crystal & space group & method & remark & energy relative to zinc blende [meV per atom] \\
\hline
tetragonal BeO & #136 & DFT-r2SCAN & - & 7.45 \\
wurtzite AlAs & - & WC & - & 5.19 \\
trigonal ordered Si$_{0.5}$Ge$_{0.5}$ & #164 & DFT (LDA) & - & 5.06 \\
GaSb & R-3m & WC & doubtful: it includes the strain energy of another functional's geometry & 73.65 \\
hexagonal BAs & #194 & WC & doubtful: it includes the strain energy of another functional's geometry & 954.0 \\
ZnTe & P6422 & DFT (LDA) & - & 133.4 \\
B8 BeTe & - & LDA (VWN) & doubtful: it includes the strain energy of another functional's geometry & 451.6 \\
wurtzite MgTe & - & WC & doubtful: it includes the strain energy of another functional's geometry & -1.80 \\
hexagonal AlSb & #194 & PET-MAD-S 1.6 (machine-learned potential) & - & 285.5 \\
wurtzite AlP & P63mc & RPA@r2SCAN & - & 4.67 \\
2H-ZnSe & - & DFT-r2SCAN & - & 4.12 \\
wurtzite HgS & #186 & DFT (LDA) & - & 2.41 \\
wurtzite CdSe & #186 & DFT-PBEsol & - & 1.06 \\
wurtzite MgSe & P63mc & SCAN & - & -6.45 \\
wurtzite GaAs & P63mc & DFT (LDA) & doubtful: it includes the strain energy of another functional's geometry & 11.96 \\
wurtzite BP & P63mc & RPA@r2SCAN & - & 15.14 \\